With r²SCAN, we obtain for Zr₂AuC (space group P2₁/m, no. 11) a lattice constant a of 3.277 Å, a lattice parameter b of 4.697 Å and a c-axis length of 8.811 Å.
With r²SCAN, we obtain for HfZrTiNi4As3P (space group Pm) a volume of 15 Å3/atom.
With PBEsol, we obtain for the (11-20) surface of Ca2LuSbO6 (space group R-3) (8.6 Å film) an electron affinity (EA) of 3.6 eV.
Calculations on an Au-for-Pt substitution in RuPtNi₂ (space group P4/mmm, no. 123) (1/8 substitution) with vdW-DF-cx yield a DOS within ~0.4 eV of EF of 1.287 states/eV per atom.
Calculations on IrAl₂ (space group Cmcm, no. 63) with MACE-MPA-0 (machine-learned potential) yield a G_VRH of 67.79 GPa, an E_VRH of 179.6 GPa, a ν_VRH of 0.325, a polycrystalline longitudinal sound velocity of 5.412 km s⁻¹, a transverse acoustic velocity vT in polycrystalline form of 2.756 km s⁻¹ and a θD from elastic constants of 370.6 K.
With rMS-RPBEl, we obtain for Zr2TiNbN4 (space group P4mm) a DOS within ~0.4 eV of EF of 0.368 states/eV per atom.
With MACE-MPA-0 (machine-learned potential), we obtain for a Ga-for-Cd substitution (site 1 of 2) in CdZnS₂ (space group Cm, no. 8) (1/8 substitution) a substitution energy E_sub of 0.3 eV.
Calculations on the (11-20) facet of VMo₂C₂ (space group R-3m, no. 166) (10.3 Å thin film) with r²SCAN yield a DOS within ~0.2 eV of EF of 0.669 states/eV per atom.
Calculations on Ni₂CuIn₂ (space group P-3m1, no. 164) with r²SCAN yield a volume of 16 Å3/atom.
With r²SCAN, we obtain for the (11-20) facet of Pb₃Se₂Te (space group P-3m1, no. 164) (8.8 Å thin film) an average nearest-neighbor distance ⟨dNN⟩ of 2.894 Å, a distance between the top and bottom atomic planes of the slab of 7.054 Å and a min. internuclear distance of 2.852 Å.
With HSEsol, we obtain for a Cd-for-Al substitution (site 1 of 3) in Sr₂MgIn₃Al₄ (space group P-4m2, no. 115) (1/16 substitution) a DOS within ~0.4 eV of EF of 0.221 states/eV per atom.
With TM, we obtain for a neutral vacant Si site (next to 2 Ge and 2 Si) in Si₃Ge₂Sn (space group I-4m2, no. 119) (pure-element reservoirs, 30-atom supercell) (remark: doubtful: it includes the strain energy of another functional's geometry) an E_form of 0.9 eV.
With PBEsol, we obtain for a neutral vacant Al site (site 4 of 4) in GaAl₂PSb₂ (space group P1, no. 1) (pure-element reservoirs, 24-atom supercell) (remark: doubtful) an E_form of 2.5 eV.
Calculations on an I-for-S substitution (site 1 of 2) in ScBi₃S₆ (space group R-3, no. 148) (dopant: I, 8.33%) with LDA yield a calculated largest gap near EF of 0.913 eV and a calculated gap between the highest occupied and lowest unoccupied levels of 0.000 eV.
Calculations on a Cd-for-In substitution in famatinite-type InGa₃P₄ (1/4 substitution) with r²SCAN yield a substitution energy E_sub of 1.2 eV.
With BEEF-vdW, we obtain for neutral antisite Ir on the Al sublattice in Y₃IrAl₃SnGe (space group P3, no. 143) (27-site supercell) a DOS within ~0.4 eV of EF of 0.366 states/eV per atom.
Calculations on a sheet of TiSe₂ (space group R-3m, no. 166) (2L) with r²SCAN+D3(BJ) yield an average nearest-neighbor distance ⟨dNN⟩ of 2.547 Å, a vertical distance between the top and bottom atoms of 9.310 Å and an average layer spacing d_avg of 6.259 Å.
Calculations on B2 CaPd with vdW-DF-cx (remark: doubtful) yield a Fermi-surface average of vF of 6.469 10⁵ m/s.
With HSE06, we obtain for the (10-10) facet of Y₃NiCu₂Al₃ (space group P-62m, no. 189) (6.0 Å thin film) (remark: doubtful) a DOS within ~0.2 eV of EF of 0.744 states/eV per atom.
With MACE-MPA-0 (machine-learned potential), we obtain for TiNiAl₃ (space group Cmcm, no. 63) (remark: doubtful: it relaxed to a cell whose proportions differ from the given one's by over 8%) a volume of 15 Å3/atom.
With HSE06, we obtain for MgZnPt₆ (space group Fm-3m, no. 225) a calculated band gap of 0.0 eV.
With HSE06, we obtain for Ti₄Nb₄Rh (space group I4/mmm, no. 139) a calculated band gap of 0.0 eV.
Calculations on a Zr-for-Ti substitution in Ti₂Si₃ (space group P6₃/mmc, no. 194) (1/16 substitution) with PBEsol yield a substitution energy E_sub of -0.2 eV.
With PBEsol, we obtain for a (001) film of VFe₂Pt₂ (~8 Å thick ({110} of the parent tetragonal lattice), outermost Pt replaced by Pd) (remark: doubtful) a work function of 4.4 eV.
With SOGGA, we obtain for Pb substituting for In in In2S2Se (space group C2/c) (1 in 12) (remark: doubtful: it includes the strain energy of another functional's geometry) a substitution energy E_sub of 1.2 eV.
With LDA, we obtain for a (110) film of Pt₃Ag₇ (t_film ≈ 9 Å, surface ∥ parent {111}_cubic, outermost Ag → Au) a work function of 5.6 eV.
Calculations on the (010) surface of SrV2O6 (space group C2/m) (3.6 Å film) with HSE06 yield a calculated band gap of 3.9 eV.
With SevenNet-l3i5 (machine-learned potential), we obtain for the (110) facet of AuAgIn (space group I4mm, no. 107) (10.1 Å thin film) a specific surface energy of 0.4 J m⁻².
Calculations on Nb substituting for Ti in TiWPt2Si4 (space group P4/mmm) (1 in 4) with HISS yield a DOS within ~0.4 eV of EF of 0.319 states/eV per atom.
With LDA, we obtain for a sheet of HfTi₂Se₆ (space group P-31m, no. 162) (number of layers: 1) (remark: doubtful) a work function of 5.5 eV.
Calculations on neutral antisite Cd on the Pb sublattice (site 6 of 6) in Pb₆Cd₂SeTe₇ (space group Pm, no. 6) (pure-element reservoirs, 32-atom supercell) with LDA (remark: doubtful: it includes the strain energy of another functional's geometry) yield an E_form of 0.5 eV.
Calculations on a Ga-for-In substitution (6-fold site) in In₃S₄ (space group I4₁/amd, no. 141) (1/12 substitution) with PBEsol yield a DOS within ~0.4 eV of EF of 0.308 states/eV per atom.